Calculated properties

According to rev-vdW-DF2, the dissociation of adsorbed SiH2 into adsorbed SiH and H on Si/Ti-terminated C54 TiSi2(131) (a < b < c setting) (remark: this method missed its lab check) has an activation barrier from the adsorbed reactant of 0.31 eV.
According to RPBE//rev-vdW-DF2, the reaction SiH2I2* → SiH2I* + I* on Si-terminated IrSi(011) (axes b < a < c) (remark: it probably has a faster way to split; the saddle is mainly another motion than the bond's breaking; further bonds break past the saddle; the reactant is unbound in this method, so this means little) has an activation barrier from the adsorbed reactant of 0.12 eV.
At the optB88-vdW//rev-vdW-DF2 level, *Ir(CH2CHCH2)(CO)3 → *Ir(CH2CCH2)(CO)3 + *H over Ir(111) (remark: the same calculation in rev-vdW-DF2 missed its lab check; a bond is so stretched that an adsorbate may be little more than its pieces; a ligand is bound by another atom than usual; the barrier may be far too high, as the path may not begin at the reactant's lowest pose; it probably has a faster way to split) shows an activation barrier from the adsorbed reactant of 0.51 eV.
According to optB88-vdW//rev-vdW-DF2, the reaction Al(CH3CH(CH2)CH3)* → Al* + CH3CH(CH2)CH3* on Al/Sc-terminated Al3Sc(111) (remark: the same calculation in rev-vdW-DF2 missed its lab check) has an activation barrier from the adsorbed reactant of 1.19 eV.
At the r²SCAN+rVV10//rev-vdW-DF2 level, COOH(ads) → CO2(ads) + H(ads) on Ru(0001) at an O precoverage of 11.8 nm⁻² (1.02 nm² cell) (remark: the same calculation in rev-vdW-DF2 missed its lab check on clean surfaces' barriers) shows an activation barrier from the adsorbed reactant of 1.55 eV and a reverse activation barrier from the separately adsorbed products of 1.61 eV.
At the rev-vdW-DF2 level, loss of one H atom from adsorbed SiHF3 to the surface, forming SiF3* and H*, on Si-terminated NiSi2(111) (remark: this method missed its lab check) shows an activation barrier from the adsorbed reactant of 0.65 eV and an energy of the transition state relative to the gas-phase reactant of 0.45 eV.
According to rev-vdW-DF2, *Al(C2H5)Br2 → *AlBr2 + *C2H5 on the Al-terminated (110) facet of Al3Ti (remark: this method missed its lab check) has an activation barrier from the adsorbed reactant of 0.35 eV and an energy of the transition state relative to the gas-phase reactant of -1.58 eV.
At the optB88-vdW//rev-vdW-DF2 level, the splitting of an adsorbed N2H4 molecule into 2 NH2 adspecies on Mo(321) (remark: the same calculation in rev-vdW-DF2 missed its lab check) shows an activation barrier from the adsorbed reactant of 0.12 eV and an energy of the transition state relative to the gas-phase reactant of -1.73 eV.
At the r²SCAN+rVV10//rev-vdW-DF2 level, the reaction Al(CH3CH(CH2)CH3)3F* → Al(CH3CH(CH2)CH3)2F* + CH3CH(CH2)CH3* on Al-terminated γ-TiAl(110) (remark: the same calculation in rev-vdW-DF2 missed its lab check; the slab's lower magnetic state isn't used) shows an activation barrier from the adsorbed reactant of 0.89 eV.
At the r²SCAN+rVV10//rev-vdW-DF2 level, breakdown of Al(CH3)2 already adsorbed on copper (111) into Al(CH3)* and CH3* (remark: the same calculation in rev-vdW-DF2 missed its lab check) shows an activation barrier from the adsorbed reactant of 0.47 eV.
At the rev-vdW-DF2 level, the reaction Ni(CH3NC(CH3)NCH2)* → Ni* + CH3NC(CH3)NCH2* on Ni(111) (remark: this method missed its lab check) shows an activation barrier from the adsorbed reactant of 0.39 eV.
According to RPBE//rev-vdW-DF2, *SiH3SiH2SiH2 → *SiH2SiH2 + *SiH3 on the Si-terminated (10-12) facet of NbSi2 has an activation barrier from the adsorbed reactant of 0.26 eV.